DFT-r2SCAN run on FeCoCu2Be3 (No. 107) (remark: the magnetic order is undecided) finished: largest atomic moment = 2.39 μB, magnetisation = 0.00 T, size of the spin polarisation at Fermi level = 0.00 %, lead of parallel spins over the best other order = -2.1 meV per magnetic atom
DFT-r2SCAN run on (110) TmFeRh2 surface (No. 225) finished: surface energy = 1.44 J/m2
r2SCAN+rVV10 run on Ag2InAlTe4 (No. 82) finished: bulk modulus = 47 GPa
DFT-r2SCAN run on MgRu2O5 (No. 63) finished: volume = 11.9 Å³/atom
r2SCAN+rVV10 run on Sc2Sn2O5 (No. 7) finished: net magnetic moment = 0.00 μB/atom
DFT-r2SCAN run on Sc2Mo3Si4 (No. 62) finished: net magnetic moment = 0.00 μB/atom
r2SCAN+rVV10 run on NiFeAl2S5 (R3m) finished: density = 3.29 g/cm³, energy above competing phases = 48 meV/atom, cohesive energy = 4.52 eV/atom
DFT-r2SCAN run on ZrNbWN5 (No. 14) finished: net magnetic moment = 0.00 μB/atom
DFT-r2SCAN run on Cs2SrSnI6 (No. 31) finished: net magnetic moment = 0.00 μB/atom
r2SCAN+rVV10 run on MgSb4Te4 (No. 166) finished: net magnetic moment = 0.00 μB/atom
r2SCAN+rVV10 run on Ti2V3P5 (No. 63) finished: volume = 14.7 Å³/atom
r2SCAN+rVV10 run on (103) CdIn2GeAs4 surface (No. 121) finished: surface energy = 0.76 J/m2